Computed values

Formula  Space group  System  Theory  Strain energy [meV atom⁻¹]  Mean in-plane stress σ_∥ (positive = tensile) [GPa]
MnMoN2  P-6m2  +1% biaxial strain in the (11-20) plane  SevenNet-l3i5 (machine-learned potential)  3.141  5.260